Compound & Symmetry & Case & Theory & Remark & Result \\
\hline
AsGaSc2N4 & Pm & - & LDA & - & hole effective mass (harmonic mean over directions) 1.227 m_e \\
Sc$_{2}$Se$_{2}$Te & - & 2D sheet & LDA & - & hole effective mass (harmonic mean over directions) 0.169 m_e \\
GaSc$_{2}$Y$_{2}$N$_{5}$ & R3m & - & PBE & - & hole effective mass (harmonic mean over directions) 0.602 m_e \\
HfS$_{2}$ & Pca2$_{1}$ & - & r2SCAN & - & hole effective mass (harmonic mean over directions) 0.392 m_e \\
Mo4SSeTe6 & Pm & -1.5% uniaxial strain along [010] & rev-vdW-DF2 & - & hole effective mass (harmonic mean over directions) 2.591 m_e; total energy per atom referenced to zero strain 2.370 meV/atom; uniaxial stress (+ tensile, − compressive) -2.087 GPa \\
SnGa$_{2}$CaO$_{6}$ & R$\bar{3}$ & at 3 GPa & r2SCAN & doubtful & hole effective mass (harmonic mean over directions) 1.839 m_e \\
ordered Sc$_{0.5}$Ga$_{0.5}$N & P3m1 & +3% biaxial strain in the (11-20) plane & LDA & doubtful & hole effective mass (harmonic mean over directions) 0.922 m_e \\
AgCsO & Cmcm & - & rSCAN & - & hole effective mass (harmonic mean over directions) 0.702 m_e \\
WMoSe2Te2 & Imm2 & - & PBE & - & hole effective mass (harmonic mean over directions) 1.145 m_e \\
ordered Hf$_{0.75}$Zr$_{0.25}$O$_{2}$ & I$\bar{4}$2m & +1.2% biaxial strain in the (100) plane & PBE & doubtful & hole effective mass (harmonic mean over directions) 1.332 m_e \\
ZrHfO4 & P-4m2 & at 9 GPa & r2SCAN & doubtful & hole effective mass (harmonic mean over directions) 1.134 m_e \\
AlGa$_{3}$In$_{2}$N$_{6}$ & Cm & - & revTPSS & - & hole effective mass (harmonic mean over directions) 0.313 m_e \\
wurtzite-derived ZnSiN$_{2}$ & - & +3% uniaxial strain along [010] & mBJ & - & hole effective mass (harmonic mean over directions) 1.311 m_e \\
Sn$_{3}$SSe$_{5}$ & P3m1 & -1.5% uniaxial strain along [0001] & PBE+D3(BJ) & - & hole effective mass (harmonic mean over directions) 0.482 m_e; total energy per atom referenced to zero strain 0.643 meV/atom; uniaxial stress (+ tensile, − compressive) -0.439 GPa \\
Ti$_{2}$ZrHfO$_{8}$ & P2 & - & r2SCAN & - & hole effective mass (harmonic mean over directions) 1.665 m_e \\
LuAl3O6 & R3 & +2.25% biaxial strain in the (11-20) plane, other dimensions held & PBE & doubtful & hole effective mass (harmonic mean over directions) 2.586 m_e; total energy per atom referenced to zero strain 12.09 meV/atom \\
TaPb$_{2}$ScO$_{6}$ & Pmm2 & -3% uniaxial strain along [100], other dimensions held & PBE & - & hole effective mass (harmonic mean over directions) 0.517 m_e; total energy per atom referenced to zero strain 11.74 meV/atom; uniaxial stress (+ tensile, − compressive) -8.678 GPa \\
Hf$_{2}$SrBaO$_{6}$ & P4/mmm & +2% uniaxial strain along [010], other dimensions held & PBE & doubtful & hole effective mass (harmonic mean over directions) 1.270 m_e \\
chalcopyrite NaPN$_{2}$ & I$\bar{4}$2d & -2.4% biaxial strain in the (001) plane, other dimensions held & GLLB-SC & doubtful & hole effective mass (harmonic mean over directions) 1.842 m_e \\
β-Si$_{3}$N$_{4}$ & - & +2% biaxial strain in the (0001) plane, other dimensions held & PBEsol & - & hole effective mass (harmonic mean over directions) 1.099 m_e; direction-averaged in-plane stress σ$_{ip}$ (positive for tension) 11.15 GPa \\
ZnGeO$_{2}$ & Cm & - & vdW-DF-cx & - & hole effective mass (harmonic mean over directions) 1.614 m_e \\
HfGeSi$_{2}$O$_{8}$ & Imm2 & +2% biaxial strain in the (001) plane & AM05 & - & hole effective mass (harmonic mean over directions) 1.673 m_e \\
ordered WSe$_{1.75}$Te$_{0.25}$ & P3m1 & -3% biaxial strain in the (0001) plane & GFN1-xTB (tight binding) & - & hole effective mass (harmonic mean over directions) 0.585 m_e; total energy per atom referenced to zero strain 22.89 meV/atom; direction-averaged in-plane stress σ$_{ip}$ (positive for tension) -6.924 GPa \\
Cd$_{3}$Na$_{2}$Te$_{4}$ & P$\bar{4}$3m & - & PBE+D3(BJ) & - & hole effective mass (harmonic mean over directions) 0.271 m_e \\
Hf$_{2}$BiNaO$_{6}$ & P4mm & - & PBE & doubtful & hole effective mass (harmonic mean over directions) 1.878 m_e \\
Al$_{4}$P$_{2}$AsSb & Cm & - & PBE & - & hole effective mass (harmonic mean over directions) 0.271 m_e; G$_{Hill}$ 39.49 GPa; E$_{Hill}$ 99.32 GPa; Poisson's ratio from the Hill-averaged bulk and shear moduli 0.257; calculated Vickers hardness (empirical relation) 5.964 GPa \\
Hf3TiO8 & Immm & +1.5% biaxial strain in the (001) plane & PBE & - & hole effective mass (harmonic mean over directions) 1.965 m_e \\
CdSn2ZnO4 & Imm2 & - & r2SCAN+rVV10 & - & hole effective mass (harmonic mean over directions) 0.606 m_e \\
W2S3Se & P3m1 & +1% uniaxial strain along [11-20] & PBE & - & hole effective mass (harmonic mean over directions) 0.652 m_e \\
Ba2SnTiO6 & P4/mmm & +1% biaxial strain in the (110) plane, other dimensions held & PBE & doubtful & hole effective mass (harmonic mean over directions) 1.102 m_e \\
HgCd$_{5}$STe$_{5}$ & Cm & - & PBE & doubtful: the gap is so narrow that the bands may be inverted & hole effective mass (harmonic mean over directions) 0.086 m_e \\
Ni$_{3}$MgO$_{4}$ & R$\bar{3}$m & - & PBEsol & doubtful & hole effective mass (harmonic mean over directions) 1.095 m_e \\